Simulation summary

Within r2SCAN+rVV10, GeSb4Se4 in R-3m is found to have a density ρ of 5.75 g/cm³, a decomposition energy (negative if stable) of 42 meV atom⁻¹, an E_coh per atom of 3.07 eV atom⁻¹ and a N(EF) of 0.00 per eV per atom.